[r2SCAN meta-GGA] low-density a-InGaZnO4 (ρ = 5.53 g/cm³), O atom (bonded to 2 In and 1 Zn; 2.93 Å from the defect) at interstitial H (charge +1; as a hydroxyl; nearest metals Zn at 2.4 Å, In at 2.6 Å, In at 2.7 Å, Ga at 2.9 Å and In at 3.4 Å) (remark: not checked against measurements; a learned potential made the glass; includes a lasting rearrangement of the glass; without the cell's charged background, about 0.2 eV higher per unit of positive charge; with the core hole its sign may differ): initial-state O 1s core-level binding energy shift relative to the O average in the defect-free film = -0.34 eV, defect-induced initial-state shift in the O 1s binding energy of the same atom = -0.12 eV